Calculated properties

[r2SCAN+rVV10] rhenium cluster containing 2 atoms on alpha-cristobalite SiO₂(101), single silanol density 4.9 per nm², lowest-energy structure lying parallel to the surface: minimum Re-Re interatomic distance in the cluster = 2.11 angstrom, minimum distance to surface O atoms = 2.24 angstrom, Bader net charge on the supported cluster (positive = electron-deficient) = 0.14 e, sum of the Hirshfeld spin moments of the cluster atoms = 0.1 Bohr magnetons, adhesion energy from a single-point free-cluster reference at the supported geometry (positive if bound) = 1.12 eV
[r2SCAN+rVV10] Re2 cluster on Ag(111), lowest-energy structure lying parallel to the surface: minimum Re-Re interatomic distance in the cluster = 2.16 angstrom, minimum distance to surface Ag atoms = 2.71 angstrom, Bader net charge on the supported cluster (positive = electron-deficient) = 0.26 e, sum of the Hirshfeld spin moments of the cluster atoms = 0.4 Bohr magnetons, adhesion energy from a single-point free-cluster reference at the supported geometry (positive if bound) = 4.12 eV
[r2SCAN+rVV10] Re5 cluster on Mo(110), lowest-energy structure lying parallel to the surface: minimum Re-Re interatomic distance in the cluster = 2.48 angstrom, minimum distance to surface Mo atoms = 2.35 angstrom, Bader net charge on the supported cluster (positive = electron-deficient) = -1.84 e, sum of the Hirshfeld spin moments of the cluster atoms = 0.0 Bohr magnetons, adhesion energy from a single-point free-cluster reference at the supported geometry (positive if bound) = 21.70 eV